Computed values

At the ωB97M-V//r2SCAN+rVV10 level, AlMe3 adsorbed on bare Si(100), with buckled dimers (p(2×2)) (coverage 0.85 per nm², reacted: split into AlC2H6 (on Si) and CH3 (on Si), 1 Al-C bond opened) (remark: the same calculation in r2SCAN+rVV10 missed its lab check; counts from the monomer, though the vapour can be largely dimers) shows a reactive adsorption energy from the gas (negative if exothermic) of -2.79 eV.
At the r2SCAN+rVV10 level, CO on Si-CH3-terminated α-cristobalite SiO2(101) (4.9 Si-CH3 per nm²) (coverage 0.61 per nm², reacted: C2H3O (with CH3 from the surface, on Si)) (remark: not checked against measurements; other products may be lower) shows a reactive adsorption energy from the gas (negative if exothermic) of -0.15 eV.